[r²SCAN] Mo (molybdenum) in Im-3m, periodically ordered alloy containing 1 Zn_Mo per 16 Mo lattice sites, uncharged Mo₁₅Zn ordered cell, symmetry Pm-3m (remark: good to about 1 Å³): solute-induced change in volume ΔV per atom of zinc, referenced to the pure matrix = -1.5 Å^3